Ac1 F6 Ga1 (112̄0) (R3̄m), 7.1 Å film by HSE06 => mean nearest-neighbor separation 1.982 Å, film thickness measured between the outermost atomic centers 6.141 Å, minimum distance between any two atoms 1.856 Å